Simulation summary

formula	case	functional	remark	result
amorphous In-Ga oxide (In:Ga = 1:2)	O atom (bonded to 1 In and 2 Ga; 2.54 Å from the defect) at an O vacancy holding one H (charge -1; as H on metal; the missing O was bonded to 1 In and 3 Ga; nearest metals In at 2.0 Å, Ga at 2.1 Å, Ga at 2.2 Å, Ga at 2.4 Å and Ga at 3.2 Å)	HSE06 on r²SCAN geometries	such values missed their lab check; a learned potential made the glass; metals trap two of the electrons, and in HSE06 such forms are almost never as stable as charge +1	quadrupole coupling C_Q of ¹⁷O 5.56 MHz
amorphous InGaZnO4 (cooled at 3 K/ps)	O atom (bonded to 1 In, 1 Ga and 1 Zn; 2.86 Å from the defect) at interstitial H (charge -1; as a hydroxyl; nearest metals Ga at 2.4 Å, Ga at 2.5 Å, Zn at 2.5 Å, Ga at 2.8 Å and In at 2.8 Å)	LAK on r²SCAN geometries	such values missed their lab check; a learned potential made the glass; the structure isn't a minimum in HSE06; metals trap two of the electrons, and in HSE06 such forms are almost never as stable as charge +1; includes a lasting rearrangement of the glass	quadrupole coupling C_Q of ¹⁷O 4.47 MHz
amorphous ternary oxide containing indium and zinc in a mole ratio of 1 to 2	O atom (bonded to 1 In and 2 Zn; 3.59 Å from the defect) at an O vacancy (charge +2; the missing O was bonded to 2 In and 2 Zn; nearest metals In at 2.2 Å, Zn at 2.3 Å, Zn at 2.4 Å, In at 2.6 Å and Zn at 3.4 Å)	r2SCAN	such values missed their lab check; a learned potential made the glass; includes a lasting rearrangement of the glass	quadrupole coupling C_Q of ¹⁷O 5.02 MHz; field-gradient asymmetry η 0.13
a-InGaZnO (In:Ga:Zn = 1:1:4)	O atom (bonded to 1 In and 3 Zn; 3.80 Å from the defect) at an O vacancy holding two H (charge 0; as two H on metals; the missing O was bonded to 4 Zn; nearest metals Zn at 1.9 Å, Zn at 2.0 Å, Zn at 2.1 Å, Zn at 2.1 Å and Zn at 3.7 Å)	HSE06 on r²SCAN geometries	such values missed their lab check; a learned potential made the glass; includes a lasting rearrangement of the glass	quadrupole coupling C_Q of ¹⁷O -2.84 MHz
a-InGaZnO (In:Ga:Zn = 1:1:2)	O atom (neighbours Zn at 1.94 Å (which has 4 O), Ga at 1.98 Å (4 O), In at 2.24 Å (5 O), In at 2.32 Å (6 O); 2.32 Å from the defect) at an O vacancy (charge +2; the missing O was bonded to 2 Ga and 1 Zn; nearest metals Ga at 2.1 Å, Zn at 2.4 Å, Zn at 3.1 Å, Ga at 3.2 Å and Zn at 3.5 Å)	LAK on r²SCAN geometries	such values missed their lab check; a learned potential made the glass; the sign means little, as η is near 1	quadrupole coupling C_Q of ¹⁷O 2.57 MHz; field-gradient asymmetry η 0.97
amorphous In-Ga-Zn oxide (In:Ga:Zn = 3:2:1)	O atom (bonded to 1 In and 2 Ga; 3.12 Å from the defect) at interstitial H (charge -1; as a hydroxyl; nearest metals Zn at 2.3 Å, In at 2.5 Å, Ga at 2.6 Å, In at 2.8 Å and In at 3.4 Å)	LAK on r²SCAN geometries	such values missed their lab check; a learned potential made the glass; it may ionize in a larger cell; metals trap two of the electrons, and in HSE06 such forms are almost never as stable as charge +1	quadrupole coupling C_Q of ¹⁷O 5.22 MHz
a-InGaZnO (In:Ga:Zn = 4:2:3)	O atom (bonded to 1 In and 2 Ga; 3.40 Å from the defect) at interstitial H (charge +1; as a hydroxyl; nearest metals Zn at 2.5 Å, In at 2.6 Å, Ga at 2.6 Å, In at 3.3 Å and Ga at 3.4 Å)	r2SCAN	such values missed their lab check; a learned potential made the glass; includes a lasting rearrangement of the glass	quadrupole coupling C_Q of ¹⁷O 6.06 MHz; field-gradient asymmetry η 0.15
amorphous ternary oxide containing indium and gallium in a mole ratio of 1 to 1	O atom (bonded to 2 In and 1 Ga; 3.28 Å from the defect) at interstitial H (charge -1; as H on metal; nearest metals In at 1.8 Å, Ga at 2.7 Å, In at 2.8 Å, Ga at 2.9 Å and Ga at 3.1 Å)	r2SCAN	such values missed their lab check; a learned potential made the glass; usually not the lowest form at this charge	quadrupole coupling C_Q of ¹⁷O 5.71 MHz; field-gradient asymmetry η 0.28